Computed values

1. low-density a-InGaZnO₄ model with ρ = 4.75 g·cm⁻³, O atom (neighbours In at 2.04 Å (which has 5 O), In at 2.06 Å (4 O), In at 2.14 Å (4 O); 2.99 Å from the defect) at interstitial H (charge -1; as H on metal; nearest metals In at 1.7 Å, In at 3.0 Å, Ga at 3.2 Å, In at 3.3 Å and Zn at 3.6 Å): LAK on r2SCAN geometries (remark: such values missed their lab check; a learned potential made the glass; usually not the lowest form at this charge) ¹⁷O quadrupolar coupling constant C_Q 5.04 MHz, EFG asymmetry parameter η 0.28